We ran DD-PBE0 on HSE06 geometries on a platinum dopant on a magnesium site in MgO (magnesium monoxide) [Fm-3m] (charge -1, spin 1/2, about D4h symmetry) and found that its spin population summed over all Mg atoms is -0.01 electrons, its spin population summed over all O atoms is 0.24 electrons and its spin population summed over all Pt atoms is 0.76 electrons.